Simulation summary

DFT (r2SCAN) run on Ta4SiC2 (Cmcm) finished: shear modulus = 127 GPa, Young's modulus = 328 GPa
DFT (r2SCAN) run on Ta5W2 (R-3m) finished: shear modulus = 80 GPa, Young's modulus = 214 GPa
r²SCAN+rVV10 run on Sc5O7 (C2/m) finished: shear modulus = 90 GPa, Young's modulus = 227 GPa
r²SCAN+rVV10 run on NbNiAs (Pnma) finished: shear modulus = 82 GPa, Young's modulus = 217 GPa
r²SCAN+rVV10 run on Ge2Se3 (P21/c) finished: shear modulus = 11 GPa, Young's modulus = 27 GPa; vs lab value: Ge2Se3 (amorphous): shear modulus = 8.86 GPa (glass, listed for glass transition range)
DFT (r2SCAN) run on Sc5Cu2 (C2/c) finished: shear modulus = 28 GPa, Young's modulus = 74 GPa
DFT (r2SCAN) run on Ag2SiSe3 (P21/c) finished: shear modulus = 14 GPa, Young's modulus = 37 GPa
DFT (r2SCAN) run on YWN2 (P-1) finished: shear modulus = 144 GPa, Young's modulus = 359 GPa
DFT (r2SCAN) run on Mn3Al (I4/mmm) finished: shear modulus = 71 GPa, Young's modulus = 173 GPa
r²SCAN+rVV10 run on Sn2SeS (Pmc21) finished: shear modulus = 21 GPa, Young's modulus = 51 GPa
DFT (r2SCAN) run on Sc6Mg2N (Fm-3m) finished: shear modulus = 47 GPa, Young's modulus = 114 GPa
r²SCAN+rVV10 run on Nb2Te2Se (C2/m) finished: shear modulus = 45 GPa, Young's modulus = 111 GPa
DFT (r2SCAN) run on La2MnTiO6 (P21/c) finished: shear modulus = 71 GPa, Young's modulus = 186 GPa
r²SCAN+U run on Cs3Fe2F9 (P63/mmc) finished: shear modulus = 12 GPa, Young's modulus = 31 GPa
DFT (r2SCAN) run on YCuGa (Pnma) finished: shear modulus = 53 GPa, Young's modulus = 133 GPa
DFT (r2SCAN) run on Zr2AlB6 (P6/mmm) finished: shear modulus = 153 GPa, Young's modulus = 372 GPa